Computed values

We ran DFT-PBEsol on rock-salt scandium monoselenide (+1.5% strain along [110], no Poisson relaxation) and found that its density of states N(E) averaged over approximately EF ± 0.2 eV is 0.603 states/eV per atom, its mean carrier speed at the Fermi energy is 6.537 10⁵ m/s, its directionally averaged bare plasma frequency is 6.003 eV, its ρ × λ (directional average) is 9.531 10⁻¹⁶ Ω m², its elastic strain energy is 2.046 meV atom⁻¹ and its stress along the uniaxial loading direction (positive for tension) is 2.154 GPa.